Calculated properties

| formula | symmetry | method | electronic DOS in a window of about ±0.2 eV centered on the Fermi energy [states/eV per atom] |
|---|---|---|---|
| Ni2Te3 | R-3 | DFT (LDA) | 0.559 |
| AuSn₅Sb₄ | I4/mmm, no. 139 | MGGAC | 0.468 |